BrCdI₅KSb [P1] / optB88-vdW / hole conductivity effective mass (directional harmonic mean) 1.371 m0
Al₂As₂InSb [P3m1] / DFT-r2SCAN / hole conductivity effective mass (directional harmonic mean) 0.184 m0 / VRH shear modulus G 34.44 GPa / Young's modulus (Voigt–Reuss–Hill average) 87.13 GPa / elastic stiffness coefficient c11 113.1 GPa / elastic stiffness coefficient c12 38.23 GPa
HgPb₃S₅Sn [R3m] / DFT-PBEsol (remark: doubtful: the gap is so narrow that the bands may be inverted) / hole conductivity effective mass (directional harmonic mean) 0.310 m0
Ca₃SeTe₂ [Immm] / DFT-r2SCAN / hole conductivity effective mass (directional harmonic mean) 0.378 m0
Al₂In₂PSb₃ [P3m1] / DFT-HSE06 (remark: doubtful: the gap is so narrow that the bands may be inverted) / hole conductivity effective mass (directional harmonic mean) 0.156 m0
Mg3BN3 [P63/m] / DFT-r2SCAN / hole conductivity effective mass (directional harmonic mean) 1.912 m0 / energy relative to the P4/mmm phase -25.36 meV per atom
K2CdO2 [I4/mmm] / TM (remark: doubtful) / hole conductivity effective mass (directional harmonic mean) 2.328 m0
Al₂Cu₂SSe₃ [C2] / DFT-PBEsol / hole conductivity effective mass (directional harmonic mean) 0.388 m0 / VRH shear modulus G 30.76 GPa / Young's modulus (Voigt–Reuss–Hill average) 81.48 GPa / νH 0.324 / polycrystalline longitudinal elastic wave velocity vl 5.091 km/s
Ba2Al3GaO8 [P1] / DFT-PBEsol / hole conductivity effective mass (directional harmonic mean) 1.661 m0 / VRH shear modulus G 37.94 GPa / Young's modulus (Voigt–Reuss–Hill average) 99.01 GPa / highest zone-center phonon frequency of the computed cell 901.9 cm⁻¹ / enthalpy of mixing ΔH_mix from the Ama2 end members BaAl₂O₄ and BaGa₂O₄ 2.848 meV per atom / νH 0.305
Br₄ClI₃Pb₄ [Cm] / DFT (LDA) (remark: doubtful) / hole conductivity effective mass (directional harmonic mean) 1.727 m0
Ga₂LiRbS₄ [I-4] / GAM (remark: doubtful) / hole conductivity effective mass (directional harmonic mean) 3.170 m0
AlCl₆In₂Li [Fm-3m] / DFT-r2SCAN / hole conductivity effective mass (directional harmonic mean) 0.856 m0